| compound | symmetry | case | functional | calculated HOMO-LUMO energy gap ΔEHL [eV] | total spin moment per cell [μB] | largest atomic spin magnetic moment [μB] |
|---|---|---|---|---|---|---|
| ordered AlP0.5As0.5 | Pca21 | V_P^{×} defect, calculated in a cell of 32 atoms | HSE06 hybrid DFT | 0.344 | 1 | 0.123 |
| K2MgCl2I2 | I4/mmm | S_Cl defect, substituted fraction x = 1/10 | RS-DDH | 3.077 | 1 | 0.629 |